Simulation summary

With r2SCAN+rVV10, quasi-harmonic to first order, we obtain for cubic Al4LaLu (F-43m) an αV BT (300 K, r²SCAN) of 2.68 MPa/K, a mode-averaged Gruneisen parameter ⟨γ⟩ at T = 300 K (vdW-corrected r2SCAN) of 1.43 and an αL (directional avg., 300 K, r2SCAN+vdW) of 11.53 ppm/K.